Calculated properties

When dysprosium substituting for aluminum in Al2Se3 (space group Cc) (4a (0.03, 0.25, 0.5)) is calculated with r2SCAN+rVV10 with HSE06 band edges, the ZPL (e⁻ capture at q = +1) is 2.62 eV, the reorganization energy for electron capture by the q = +1 defect is 0.59 eV, the average vibrational quantum for electron capture by a centre of charge +1 is 28 meV, the classical NMP barrier (e⁻ capture, initial charge state +1) is 1.74 eV, the free-to-bound emission peak (radiative electron capture, initial q = +1) is 2.03 eV and the full width at half maximum of the emission band at 300 K for electron capture at charge +1 is 0.43 eV.
We ran r²SCAN on RhF3(10-10) surface (space group R-3c) (outermost layer RhF3, subsurface RhF3) and found that its E_surf is 1.6 J m⁻².